DFT results

[PBEsol] Pd4ZnGaP [P4/mmm]: modulus of rigidity (Hill average) = 35.21 GPa, isotropic Young's modulus in the Voigt–Reuss–Hill (VRH) scheme = 98.85 GPa, C11 = 218.9 GPa, C12 = 128.6 GPa, C13 = 159.3 GPa, C33 = 208.7 GPa
[PET-MAD-S 1.6 (machine-learned potential)] Ge5S3Se2 [No. 166]: modulus of rigidity (Hill average) = 35.70 GPa, isotropic Young's modulus in the Voigt–Reuss–Hill (VRH) scheme = 88.59 GPa, C11 = 101.9 GPa, C12 = 27.40 GPa, C13 = 42.07 GPa, C33 = 85.75 GPa